- TiSi (space group Pnma), Ga on Ti's site: optB86b-vdW on r²SCAN geometries (remark: not checked against measurements) dissolution energy of Ga with elemental bulk Ga and Ti as reference states 3.59 eV
- amorphous oxide with a metal composition of In:Ga:Zn = 1:3:6, O atom (bonded to 2 Ga and 2 Zn; 3.79 Å from the defect) at an O vacancy holding one H (charge -1; as H on metal; the missing O was bonded to 1 In, 1 Ga and 2 Zn; nearest metals Zn at 1.6 Å, Zn at 1.8 Å, Ga at 2.2 Å, In at 2.3 Å and Zn at 2.6 Å): HSE06 on r²SCAN geometries (remark: such values missed their lab check; a learned potential made the glass; it may ionize in a larger cell; metals trap two of the electrons, and in HSE06 such forms are almost never as stable as charge +1) NQCC C_Q for ¹⁷O 4.43 MHz